formula & case & method & remark & core-level Ga 2p binding-energy shift (relative to its element's mean in the defect-free film) [eV] \\
\hline
low-density amorphous InGaZnO$_{4}$ (5.53 g/cm³) & Ga atom (with a share of the trapped electrons; neighbours O at 1.84, 1.92 and 1.92 Å; nearest metal Zn at 2.51 Å; 1.67 Å from the defect) at an O vacancy (charge 0; the missing O was bonded to 1 In, 2 Ga and 1 Zn; nearest metals Ga at 1.7 Å, Zn at 1.8 Å, In at 2.4 Å, Ga at 2.5 Å and Ga at 3.4 Å) & HSE06 ΔSCF on r²SCAN geometries & not checked against measurements; a learned potential made the glass & -0.77 \\